DFT results

GGA-PBEsol run on Ga₄In₄Mg(001) surface (space group I4/mmm), 4.7 Å thin film finished: calculated band gap = 0.00 eV
HSE run on SnGe4C2Si (space group I-4) finished: density = 5.544 g/cm³, mean distance to the nearest neighbour = 2.144 Å, lattice constant a = 5.253 Å, lattice constant c = 10.02 Å, mean distance from Ge to its 4 nearest neighbours = 2.263 Å, mean distance from C to its 4 nearest neighbours = 2.040 Å